DFT results

compound & symmetry & case & functional & phonon frequency below which 50% of the heat is carried [cm⁻¹] & phonon frequency below which 90% of the heat is carried [cm⁻¹] \\
\hline
NaBa3BiO6 & R-3c & at 300 K & r²SCAN & 44 & 120 \\
tetragonal Al$_2$MgGeN$_4$ & I-42m, tetragonal & for T = 300 K & r²SCAN & 125 & 319 \\